Computed values

## GaAu2La2(100) surface (P4/mbm), slab thickness = 15.7 Å
r2SCAN+SOC results
remark: doubtful: it includes the strain energy of another functional's geometry
E_surf: 1.1 J/m^2

## BiKSeTe (R3m)
HSE06 results
theoretical largest eigenvalue gap in the neighborhood of the Fermi level: 1.730 eV
theoretical E_LUMO − E_HOMO: 1.730 eV